r²SCAN+rVV10 predicts that a (0001) slab of CsKAs in No. 194 has a WF of 1.75 eV.
r²SCAN+rVV10 gives the (130) surface of Li2MgGe3 in Cmcm a WF of 3.96 eV.
r2SCAN predicts that a (10-11) slab of hexagonal RhB has a WF of 5.24 eV.
r²SCAN+rVV10 gives a (105) slab of ThPa2Te2 in No. 139 a WF of 3.15 eV.
r2SCAN predicts that a (113) slab of LiCuAl4 in No. 123 has a WF of 3.94 eV.
r2SCAN predicts that a (102) slab of Ta3Tc in No. 123 has a WF of 4.70 eV.
r2SCAN predicts that the (0001) surface of Li3BO in P-3m1 has a WF of 2.44 eV.
PBEsol gives a (10-12) slab of HfNb3C4 in No. 164 a WF of 4.86 eV.
r2SCAN predicts that the (001) surface of Mn3Al4Ge2 in C2 has a WF of 4.11 eV.
r2SCAN gives a (10-12) slab of TiMoC2 in No. 194 a WF of 4.46 eV.
r²SCAN+rVV10 predicts that a (100) slab of Tm3S4 in No. 65 has a WF of 3.60 eV.
r2SCAN predicts that a (110) slab of TaV3B6 in No. 38 has a WF of 4.52 eV.
r2SCAN gives a (021) slab of Ta3Ge in No. 63 a WF of 4.48 eV.
r2SCAN predicts that the (001) surface of CsPd2P2 in I4/mmm has a WF of 0.84 eV.
r2SCAN predicts that a (110) slab of full-Heusler Co2MnSn has a WF of 4.48 eV.
PBEsol predicts that a (211) slab of V-phase Sc2AlSi2 has a WF of 4.14 eV.
r2SCAN predicts that the (101) surface of Zr4S5 in C2/m has a WF of 3.36 eV.
r2SCAN gives a (110) slab of Ba2HfTaO6 in No. 225 a WF of 3.52 eV.
r2SCAN predicts that a (310) slab of Mg3GeN in No. 221 has a WF of 3.45 eV.
r2SCAN predicts that a (10-1) slab of Zr6N5 in No. 12 has a WF of 2.68 eV.
r2SCAN gives a (112) slab of MnCo3 in No. 123 a WF of 4.26 eV.
r2SCAN gives a (20-21) slab of BaPd in No. 194 a WF of 2.25 eV.
r²SCAN+rVV10 gives a (010) slab of AgSn2Sb3 in No. 9 a WF of 4.57 eV.
r²SCAN+rVV10 gives the (011) surface of CuPS in Pnma a WF of 5.32 eV.
r2SCAN gives a (332) slab of Co2B in No. 140 a WF of 4.90 eV.
r2SCAN predicts that a (10-12) slab of BaCu2 in No. 191 has a WF of 2.58 eV.
r2SCAN predicts that a (001) slab of C54 TiSi2 in No. 70 has a WF of 3.60 eV. Experimentally, TiSi2 (Fddd) has a work function of 3.95 eV.
r²SCAN+rVV10 gives a (210) slab of SbI4 in No. 215 a WF of 5.71 eV.
PBEsol predicts that the (20-1) surface of NaV2Te4 in C2/m has a WF of 4.90 eV.
r2SCAN gives a (10-12) slab of BaCaAg4 in No. 191 a WF of 2.97 eV.
r2SCAN predicts that a (310) slab of Cs8Sb in No. 87 has a WF of 1.73 eV.
r2SCAN predicts that a (170) slab of Nb6Si5 in No. 72 has a WF of 4.23 eV.